Calculated properties

We ran r²SCAN+rVV10 on a CaO(100)/MgSb₂O₆(001) junction, lattice match 2 and found that its ideal work of separation (W_sep) is 1.78 J/m^2, its minimum interfacial distance is 2.13 Å and its interface dipole is -3.44 eV.
When an YB₆(110)/K₂S₃(100) junction is calculated with r²SCAN+rVV10 (remark: this method failed a lab check: work of separation), the ideal work of separation (W_sep) is 1.45 J/m^2.
We ran r²SCAN+rVV10 on an YN(100)/AlGaN₂(010) [wurtzite (10-10)] junction and found that its ideal work of separation (W_sep) is 1.43 J/m^2, its minimum interfacial distance is 2.08 Å and its interface dipole is -1.78 eV.
When a GeS(001)/TaON(100) junction is calculated with r²SCAN+rVV10, the ideal work of separation (W_sep) is 0.379 J/m^2, the minimum interfacial distance is 1.92 Å and the interface dipole is -0.0161 eV.
When a LaSn₃(100)/GeSe(100) junction is calculated with r²SCAN+rVV10 (remark: this method failed a lab check: work of separation), the ideal work of separation (W_sep) is 0.844 J/m^2.
When a ZnGeN₂(010)/CdP₂(100) junction is calculated with r²SCAN+rVV10, the ideal work of separation (W_sep) is 1.39 J/m^2, the minimum interfacial distance is 1.71 Å and the interface dipole is 0.633 eV.
When a Ta₅Si₃(110)/Cs₂S₃(110) junction is calculated with r²SCAN+rVV10 (remark: this method failed a lab check: work of separation), the ideal work of separation (W_sep) is 1.44 J/m^2.
When a Hf₃Si₂(100)/TaO₂(110) junction is calculated with r²SCAN+rVV10, the ideal work of separation (W_sep) is 3.30 J/m^2, the minimum interfacial distance is 2.09 Å and the work function difference (Hf₃Si₂ minus TaO₂) is -0.286 eV.
When a hexagonal MoTe₂(0001)/MgO₂H₂(0001) junction is calculated with r²SCAN+rVV10, the ideal work of separation (W_sep) is 0.265 J/m^2, the minimum interfacial distance is 2.69 Å and the interface dipole is 0.203 eV.
We ran r²SCAN+rVV10 on a BaPd(010)/YH₂(111) junction, lattice match 2 and found that its ideal work of separation (W_sep) is 0.560 J/m^2, its minimum interfacial distance is 2.88 Å and its work function difference (BaPd minus YH₂) is -0.781 eV.
When I41/amd YSi2(001) on Fd-3m YNi2(100) is calculated with r²SCAN+rVV10, the ideal work of separation (W_sep) is 3.59 J/m^2, the minimum interfacial distance is 2.17 Å and the work function difference (YSi₂ minus YNi₂) is 0.545 eV.
When Ta(110) on SrHfO3(001) (orthorhombic perovskite structure) is calculated with r²SCAN+rVV10 (remark: this method failed a lab check: a work of adhesion's change between two substrates), the separation work is 2.17 J/m^2, the W_ad (capped at 2γ_metal) is 2.17 J/m^2 and the equilibrium wetting angle θ_eq is 104 deg.
We ran r²SCAN+rVV10 on a SnTe(100)/hexagonal MoTe₂(0001) junction and found that its ideal work of separation (W_sep) is 0.395 J/m^2, its minimum interfacial distance is 3.77 Å and its interface dipole is -0.0810 eV.
When Pm-3m TiIr3(110) on Pnma BaCu2S2(100) is calculated with r²SCAN+rVV10 (remark: this method failed a lab check: work of separation), the ideal work of separation (W_sep) is 2.76 J/m^2.
When a Cu₃VS₄(110)/CuGaSe₂(110) junction is calculated with r²SCAN+rVV10, the ideal work of separation (W_sep) is 0.724 J/m^2, the minimum interfacial distance is 2.30 Å and the interface dipole is -0.339 eV.
We ran r²SCAN+rVV10 on Pm-3m YPd3(110) on Cmcm HfGe2(021) and found that its ideal work of separation (W_sep) is 3.21 J/m^2, its minimum interfacial distance is 2.41 Å and its work function difference (YPd₃ minus HfGe₂) is -0.201 eV.